First-principles data

formula  space group  system  method  remark  result
BiFe2SbO6  Cm  -  HSE06 hybrid DFT  -  largest local spin magnetic moment μ$_{spin}$ 4.181 Bohr magnetons
orthorhombic CuCo  Cmmm, orthorhombic  -  r2SCAN meta-GGA  doubtful: it includes the strain energy of another functional's geometry  enthalpy of formation 0.2 eV per atom
monoclinic GaCs$_{3}$P$_{2}$  C2/c, monoclinic  -  WC  doubtful  m$_{h}$* (harmonic average over directions) 2.092 mₑ
monoclinic MnCdTe$_{2}$  Cm, monoclinic  -  r2SCAN meta-GGA  -  magnetization M 0.0 μB per atom
monoclinic Ir$_{3}$Fe$_{3}$AsP$_{2}$  Pm, monoclinic  -  DFT (PBE)  -  magnetization M 0.7 μB per atom
LaAg2Al3  P6/mmm  -  DFT (PBE)  -  V/N 20 A^3/atom
TiMoTe4  -  sheet, on the lattice of WMoTe4  DFT (PBE)  -  density of states N(E) averaged over approximately E$_{F}$ ± 0.2 eV 0.816 states/eV per atom
orthorhombic TiZrSr$_{2}$O$_{6}$  Pmm2, orthorhombic  -  rSCAN  -  electron effective mass m* 1.93 mₑ